DFT results

## clean monoclinic ZrO2(-111) slab, surface Zr atom (bonded to 6 O, and to N of the adsorbate; 0.8 Å below the adsorbate-free surface's top heavy atom) beside intact adsorbed SiMe3(NMe2), coverage 0.75 per nm²
r2SCAN on r2SCAN+rVV10 geometries results
net Bader charge of the zirconium atom in the ground state: 2.64 e
Zr Bader charge (core-hole state, incl. hole charge): 2.67 e